DFT results

1. cubic Al (aluminium) (Fm-3m, no. 225), interstitial Br (Br_{i}), Br2 partial pressure of 1 bar, provided no compound precipitates: r2SCAN (remark: not checked against measurements; the small cell strains the interstitial, raising its energy) log10 of the bromine solubility (atoms per host atom) at 100 °C -70.9, log10 of the bromine solubility (atoms per host atom) at 400 °C -41.3, log10 of the bromine solubility (atoms per host atom) at 800 °C -27.6